Calculated properties

the aqueous cleavage of the Si-F bond of Si(SiH3)3-F (a cluster model of silicon after a halogen's etch) by acid hydrolysis with H3O⁺, 4 further explicit waters, etchant at 1 mol/L, associative path by LC-ωPBE-D3(BJ)/SMD//B3LYP-D4 (remark: this method missed its lab check; the change with temperature is unreliable; rough, as its top isn't a saddle; probably too high, as the hydronium must stay beside the bond) → log10 k (Eyring, per bond, k in s⁻¹, 80 °C, 1 M etchant) 1.2, log10 k (Eyring, per bond, k in s⁻¹, 160 °C, 1 M etchant) 1.9
protolysis reaction TaI5(g) + CH3CH(CH3)OH(g) → Ta(CH3CH(CH3)O)I4(g) + HI(g) by transition-state theory with Eckart tunneling on ωB97M-V//ωB97X-D3(BJ) (remark: this method missed its lab check on rates; overstated, as the saddle lies below the reactants) → log10 per-collision reaction probability (HPL, 100 °C) -3.8, log10 per-collision reaction probability (HPL, 200 °C) -4.4, log10 per-collision reaction probability (HPL, 300 °C) -4.7, log10 per-collision reaction probability (HPL, 400 °C) -4.9
SiH3SiHSiH3 adsorbed on a CoSi2(111) slab, Si-terminated and precovered with 3.4 EtCp per nm², 1.49 nm² cell by optB88-vdW//rev-vdW-DF2 (remark: the same calculation in rev-vdW-DF2 missed its lab check on clean surfaces; an adsorbate has partly split; a bond is so stretched that an adsorbate may be little more than its pieces; an adsorbed state may be short-lived; the layer has a lower arrangement that the search missed; the clean surface was searched harder than the layer; the clean surface's cell may differ in width) → change in adsorbate binding energy from the clean surface (positive = weakened, negative = strengthened) 1.83 eV
luzonite AlGa3As4, Er substitutional on Al, an ordered alloy by DFT-r2SCAN → erbium Bader net charge at a total defect charge of 0 1.71 e
zinc-blende SiGe (F-43m), Co on Si's site, an ordered alloy, charge 0, spin 1/2, about C3v symmetry, nucleus: Ge with 3 Si at 2.39 to 2.41 Å and 1 Co at 2.40 Å, 2.4 Å from the atom with the most spin, mean of 3 alike by DD-PBE0 on HSE06 geometries (remark: may be spin-contaminated; the isotropic part lacks core polarization) → isotropic ⁷³Ge hyperfine constant 11.7 MHz, b(⁷³Ge) (hyperfine tensor with A∥ = a + 2b) 4.82 MHz
first intermediate in the aqueous cleavage of the Si-O bond of SiF3-OSn(OH)3 (a cluster model of a silicate of Sn) by water, 3 further explicit waters, in pure water, associative path; at this point: adduct by B3LYP-D4/C-PCM → Si-O bond distance (bond to the leaving group) 1.603 Å
the gas-phase protolysis RuCp2 + HBr → RuCpBr + CpH by PBE0-D3(BJ)//ωB97X-D3(BJ) (remark: the same calculation in ωB97M-V missed its lab check on activation energies; the saddle lies below the separated products) → activation enthalpy at 298 K relative to the separated reactants on the singlet surface 121.2 kJ/mol
4H-SiC, B substitutional on C, 4H polytype, charge 0, nearly C3v symmetry, atom: the defect's B, with 4 Si as neighbours by DFT-r2SCAN → on-site IFC along the stiffest principal axis (rest of the lattice fixed) 25.7 eV/Å², second-largest eigenvalue of the single-atom Hessian (all other atoms frozen) 21.5 eV/Å², lowest eigenvalue of the single-atom Hessian (all other atoms frozen) 13.8 eV/Å²
gaseous Ga(EtCp)Me, name: (ethylcyclopentadienyl)(methyl)gallium by G0W0@ωB97X-D3(BJ)//ωB97X-D3(BJ) (remark: not checked against measurements) → binding energy of occupied level 19, counted from the highest, with levels of like energy grouped 21.6 eV, binding energy of occupied level 20, counted from the highest, with levels of like energy grouped 22.0 eV, binding energy of occupied level 21, counted from the highest, with levels of like energy grouped 22.2 eV, binding energy of occupied level 22, counted from the highest, with levels of like energy grouped 24.9 eV, binding energy of occupied level 23, counted from the highest, with levels of like energy grouped 25.1 eV, binding energy of occupied level 24, counted from the highest, with levels of like energy grouped 25.1 eV
otherwise clean InP(001)-2×4 with mixed dimers, reaction AsH2C(CH3)3(g) + Cl* → AsHC(CH3)3* + HCl(g) (exchange with a surface group; the molecule's H atom bonds to the surface group's Cl atom, and the rest of the molecule stays on the surface) at a surface In atom, a neighbouring P bears H, 2.77 nm² cell by r²SCAN+rVV10 → ΔE_ZPE for the forward barrier from the adsorbed state -0.09 eV, zero-point correction to ETS − E(separated reactants) -0.08 eV, zero-point correction to the adsorption energy of the unreacted molecule 0.01 eV, ΔZPVE from isolated reactants to isolated products -0.05 eV
molybdenite (MoS2) (P63/mmc, no. 194), H–Cl defect pair (H_i–Cl_S), 2H polytype, at the measured lattice, charge -1, Cs symmetry by DFT-PBEsol → average H–Mo bond length (2 bonds of the defect H, 72-site supercell, single k-point) 1.830 Å
SiH2Cl2* → SiH2Cl* + Cl* on Br-precovered, Si-terminated TaSi2(10-12) (7.9 Br/nm²), 1.53 nm² cell by RPBE//rev-vdW-DF2 (remark: the surface itself rearranges; an adsorbed state may be short-lived; it may split as it lands; the layer has a lower arrangement that the search missed; the layer rearranges into a higher form than its reference, and a lower one may exist; may include a further rebuilding of the surface; only an estimate, as no saddle converged; the reactant is unbound in this method, so this means little) → forward barrier Ea,fwd, referenced to the adsorbed reactant 3.49 eV
HfO2 (Pca21, no. 29), Ti–Si defect pair (Ti_Hf–Si_Hf), charge +1, spin 1/2, about C1 symmetry, nucleus: Hf with 7 O at 2.08 to 2.25 Å, 3.64 Å from the atom with the most spin by DD-PBE0 on HSE06 geometries (remark: a lower, rearranged state exists; the electron may be partly the host's own; the isotropic part lacks core polarization) → ¹⁷⁷Hf isotropic hyperfine parameter a_iso -7.00 MHz, ¹⁷⁷Hf anisotropic hyperfine parameter b (A∥ = a + 2b) 0.20 MHz
substitutional Fe on the N site (Fe_N) in freestanding monolayer h-BN by DFT-HSE06 (remark: such sites, shapes and spins missed their lab check) → spin magnetic moment per supercell, charge state 0 1 μB, separation between the Fe atom and its closest neighbour, B, for q = 0 1.92 Å, Bader charge on Fe (q = 0) -0.09 e, spin magnetic moment per supercell, charge state -1 2 μB, separation between the Fe atom and its closest neighbour, B, for q = -1 1.94 Å, Bader charge on Fe (q = -1) -0.33 e
AlSc (Pm-3m, no. 221), Fe diffusion via vacancies, on Sc's site, paired with a vacancy of Sc by DFT-r2SCAN → Bader charge of Fe in the lowest-energy configuration -1.24 e, magnetic moment of the iron atom in the minimum-energy configuration 2.49 μB, relaxation volume Ω_rel of the lowest-energy state -21.0 Å3, shortest Fe-Al distance in the lowest-energy state 2.61 Å, shortest Fe-Sc distance in the lowest-energy state 3.32 Å
polar orthorhombic (Pca21) Hf0.25Zr0.75O2 with uncompensated vacancies on 3.12% of the O sites, stress-free, one quasi-random Zr24Hf8O62 cell, uniform polarization reversal with oxygen crossing the cation planes, through Pbcm by DFT-PBEsol (remark: not checked against measurements; a harder search found a lower structure) → ΔEsw (switching barrier) 122.9 meV per formula unit, energy difference between the reversed and initial states at fixed dopant positions 3.3 meV per formula unit